DFT results

| formula | case | functional | remark | result |
|---|---|---|---|---|
| carbon-doped AlP (F-43m) with a dopant concentration of 3.8×10²⁰ atoms/cm³ (1.56% of the phosphorus replaced) | neutral dopants arranged periodically, fixed undoped r2SCAN cell, without spin-orbit interaction | r²SCAN | the same calculation in HSE06 missed its lab check | rigid-band m*_opt of the dopant-free host at matched hole concentration 0.627 m₀; unscreened free-carrier plasma energy from rigid emptying of the undoped host's valence bands to the same hole concentration 0.914 eV |
| silicon-doped AlAs (F-43m) with a dopant concentration of 3.4×10²⁰ atoms/cm³ (1.56% of the aluminum replaced) | neutral dopants arranged periodically, fixed undoped r2SCAN cell, without spin-orbit interaction | r²SCAN | the same calculation in HSE06 missed its lab check | optical mass m_opt of the unperturbed host bands filled to the same electron concentration 0.376 m₀; unscreened Drude plasma frequency of the pure host with equivalent rigid-band electron doping 1.12 eV |